Formula	Space group	Case	Functional	Remark	Result
Ba5Sn3	I4/mcm	r2SCAN structure	r2SCAN + SOC + Boltzmann transport with a constant mean free path	the same calculation in r2SCAN missed its lab check; its Fermi surface is small, so slight doping could change this greatly; so anisotropic that a polycrystal's value can lie far from the mean	1/(e·abs(mean RH)) at 295 K 0.261 ×10²² cm⁻³; Hall mobility per nanometre of carrier mean free path (T = 295 K) 1.31 cm2/V·s
amorphous InGaZnO_x (In/Ga/Zn molar ratio 1/1/2)	-	Ga atom (bonded to 6 O at 1.92 to 2.17 Å), pristine, quenched model 2	r2SCAN meta-GGA	such values missed their lab check; a learned potential made the glass	⁷¹Ga quadrupolar coupling constant C_Q -8.5 MHz; asymmetry parameter of the nuclear quadrupole interaction 0.83
nickel	Fm-3m	foreign Cd atom on the (111) crystal face, unreconstructed (557) slab with close-packed, square-faceted ledges and 12.0 Å terraces, Cd as a ledge adatom, 1 per 7.3 Å of ledge	RPBE on rescaled PBEsol geometries	-	local magnetic moment on Cd 0.0 Bohr magnetons
the reaction RhCl(CO)2* + AlH2* → Rh(CO)2* + AlH2Cl* on Rh(111)	-	-	r2SCAN+rVV10//rev-vdW-DF2	the same calculation in rev-vdW-DF2 missed its lab check; a bond is so stretched that an adsorbate may be little more than its pieces; the barrier may be far too high, as the path may not begin at the reactant's lowest pose; only an estimate, as no saddle converged; the slab's lower magnetic state isn't used; further bonds break past the saddle	activation energy relative to the separately adsorbed reactants 0.60 eV
amorphous indium-zinc oxide (1:5 In:Zn)	-	O atom (bonded to 1 In and 4 Zn at 1.97 to 2.29 Å), pristine, quenched model 2	HSE06 on r2SCAN geometries	such values missed their lab check; a learned potential made the glass	¹⁷O quadrupolar coupling constant C_Q -1.77 MHz
amorphous In2O3 containing an O_i defect	-	at a site where it rests at charge 0 as a peroxide ion, with O bonded to In at 2.21 Å, In at 2.45 Å, In at 2.57 Å, and O bonded to In at 2.18 Å, In at 2.23 Å, Fermi level at the conduction band minimum, against ½O2	DD-PBE0	a learned potential made the glass; not checked against measurements, and a related check on crystals missed; a single hole may be bound too weakly; one site in one model; a lower form of another sort isn't counted	defect formation energy, q = -1 0.18 eV
a Si dangling bond (backed by three O) with added OH near the interface of SiO2 on the polar faces of 4H-SiC	-	4.6 Å into the amorphous SiO2 from interface 1, the Si face, (0001), of 4H-SiC against SiO2	HSE06 hybrid DFT	one site in one model; shallow levels aren't counted; a lower structure may be missing	equilibrium defect charge for any Fermi-level position in the band gap of 4H-SiC 0.00 e
gas-phase ion-pair formation e⁻ + Cu(acac)(C2H4) → Cu(acac)⁻ + C2H4⁺ + e⁻	-	acac: acetylacetonato	r2SCAN-D4//ωB97X-D3(BJ)	not checked against measurements	thermochemical threshold Eth(0 K) 11.67 eV
(110) ZnF2 surface	-	reaction Zn* + 2 F* + TMEDA(g) → Zn vacancy + ZnF2(TMEDA)(g) (TMEDA = tetramethylethylenediamine) at a top Zn atom (originally bonded to 5 F), 1.65 nm² surface cell	r2SCAN+rVV10	not checked against measurements	overall reaction energy, normalised to the number of atoms removed 2.09 eV
α-quartz silica	P3221	copper interstitial defect, q = +2, S = 1/2, approximately C1 symmetry	r2SCAN on HSE06 geometries	-	net unpaired spin on all copper atoms combined 0.69 electrons; net unpaired spin on all oxygen atoms combined 0.31 electrons; net unpaired spin on all silicon atoms combined 0.00 electrons
vacancy-compensated Mg-doped Pca2₁ ZrO2, Mg on 3.12% of cation sites and vacancies on 1.56% of O sites	-	single-domain (111) epitaxial film at +2% in-plane biaxial strain, single Zr31MgO63 SQS, 1 ∥ long axis, 3 ∥ polarization defined relative to the fluorite phase	r2SCAN+rVV10	not checked against measurements	d33,f along the film normal 1.33 pm/V
clean (111) facet of Cu	-	reaction Ru(EtCp)(dmpd) → Ru(dmpd)* + EtCp* (Ru(EtCp)(dmpd) = (2,4-dimethylpentadienyl)(ethylcyclopentadienyl)ruthenium), 0.88 nm² supercell, gas pressure 10 Pa	transition-state theory on rev-vdW-DF2//r2SCAN+rVV10	this method missed its lab check on sticking probabilities; crowded by its periodic images; the saddle covers only part of the step; with estimated vibrations	log k (base 10, k in s⁻¹) for the surface reaction from the adsorbed state at 250 °C -0.9
hydroxylated m-ZrO2(-111) slab with 4.5 bridge-bonded OH per nm² of surface	-	surface Zr atom (bonded to 7 O; 2.0 Å below the surface's top heavy atom; one of 6 alike)	r2SCAN+rVV10	-	smallest bond length d(Zr–O) 2.05 Å; d_max(Zr–O) 2.25 Å
freestanding anatase (I41/amd) TiO2 (101) slab with 4 cation layers	-	both in-plane lattice parameters strained by -2%, bare faces	r2SCAN+rVV10	not checked against measurements	surface energy γ (mean of both faces, relative to the equally strained crystal) 0.84 J/m^2; absolute vacuum-level difference between the two surfaces 0.01 eV
PH3 adsorbed on bare β-Si3N4(0001)	-	coverage 0.67 per nm², reacted: split into PH2 (on Si) and H (on N), 1 P-H bond opened	r2SCAN+rVV10	not checked against measurements; the surface is metastable, as it has a lower form; other products may be lower	adsorption energy of the reacted state relative to the gas-phase molecule (negative if exothermic) -2.17 eV
gaseous InBr3(OMe2)	-	-	PBE0-D3(BJ)	-	shortest In-Br distance, centre to ligand 2.461 Å; maximum In-Br distance between the central atom and its ligands 2.471 Å; In-O bond distance, center to ligand 2.276 Å; q(In) of the central atom, IAO 0.81 e; QTAIM charge on the central In 1.52 e
Mn–Hf pair (neutral atoms, isolated)	-	lowest electronic state found, relative to the separated-atom limit	scalar-relativistic r2SCAN	not checked against measurements	pair potential V(r) at r = 0.7 Å 649.6 eV; pair potential V(r) at r = 0.8 Å 359.7 eV; pair potential V(r) at r = 0.9 Å 203.6 eV
the gas-phase dissociation Ru(NMe2)2⁺ → Ru(NMe2) + NMe2⁺	-	-	ωB97M-V//ωB97X-D3(BJ)	not checked against measurements; a ground state's spin is unsure; the ion is taken intact, though it has a lower isomer	ΔE_diss(0 K) 5.20 eV
dissociative attachment process e + PbOF → O + PbF⁻ in the gas phase	-	-	ωB97M-V//ωB97X-D3(BJ)	not checked against measurements	thermochemical threshold Eth(0 K) 1.77 eV
amorphous InGaZnO_x (In/Ga/Zn molar ratio 5/1/3)	-	O atom (neighbours Ga at 1.95 Å (which has 4 O), In at 2.10 Å (6 O), In at 2.12 Å (6 O); 3.27 Å from the defect) at an O vacancy (charge 0; the missing O was bonded to 1 Ga and 2 Zn; nearest metals Ga at 1.6 Å, Zn at 1.7 Å, Zn at 1.7 Å, Zn at 3.0 Å and Zn at 3.2 Å)	HSE06 ΔSCF on r2SCAN geometries	not checked against measurements; a learned potential made the glass	ΔBE(O 1s) relative to the O mean in the defect-free film -0.13 eV
wurtzite GaN with Gd on 33.3% of the cation sites	-	stress-free, one quasi-random Ga32Gd16N48 cell	HSE06 hybrid DFT	not checked against measurements	kt² 7.7 %
splitting of Si(CH3)(OH)2–OSi(OH)3 (a cluster mimicking low-k organosilica) at the Si–O bond by F⁻ in water	-	3 added explicit waters, c(etchant) = 1 mol/L, along the associative path	ωB97M-V/C-PCM//B3LYP-D4	this method missed its lab check; the change with temperature is unreliable	lg(k/s⁻¹) per bond from Eyring theory at 80 °C and c(etchant) = 1 mol/L 2.5
the gas-phase reaction Si(OCH3)3(CH2CH2CH3) + cyclo[OSiH2OSiH2OSiH2] → Si(OCH3)2(CH2CH2CH3)(OSiH2OSiH2OSiH2OCH3)	-	second reactant: a molecular model of a siloxane ring of three Si; surface modeled: silica	PW6B95-D3(BJ)//ωB97X-D3(BJ)	not checked against measurements	molar reaction enthalpy ΔrH at T = 298 K -56.4 kJ mol⁻¹
the reaction CO2* → CO* + O* on Ru(0001) precovered with 5.9 CO per nm²	-	1.02 nm² cell	rev-vdW-DF2	this method missed its lab check on clean surfaces' barriers; any barrier to entering the layer is left out	transition-state level on the energy profile, with the gas-phase reactant as zero -0.09 eV